Simulation summary

Calculations on a missing Ba atom in Ti₂Ba₃O₇ (space group #42) (Wyckoff 8c, x = 0, y = 0.18, z = 0.0) with r2SCAN with HSE06 band edges (remark: further charges may be stable) yield a N_unpaired (q = 0) of 0.00, a N_unpaired (q = -1) of 1 and a N_unpaired (q = -2) of 0.00.